DFT results

| crystal | system | theory | remark | reactive adsorption energy from the gas (negative if exothermic) [eV] |
|---|---|---|---|---|
| CF2 on clean monoclinic ZrO2(001) | coverage 0.93 per nm², reacted: split into CF (on O and Zr) and F (on Zr), 1 C-F bond opened | r²SCAN+rVV10 | not checked against measurements; the surface is metastable, as it has a lower form; other products may be lower | -4.41 |
| B2H6 on the chlorinated rutile TiO2(110) surface carrying 2.6 terminal and 2.6 bridging Cl atoms per nm² | coverage 0.87 per nm², reacted: split into B2H5 (on O) and H (on O), 1 B-H bond opened | HSE06-D3//r²SCAN+rVV10 | not checked against measurements; depends on the slab's thickness; other products may be lower | -1.06 |